compound; functional; remark; n-type Schottky barrier [eV]; p-type Schottky barrier [eV]
1L-WSe2/Al(111) interface; r2SCAN+rVV10 with HSE06 band edges; this method failed a lab check: a barrier's change between two contacts, against spectra; 0.663; 1.086
MoC(10-10) [P-6m2]/BaMgF4(010) [Cmc21] stack; r2SCAN+rVV10 with HSE06 band edges; this method failed a lab check: a barrier's change between two metals on one substrate; 4.74; 4.72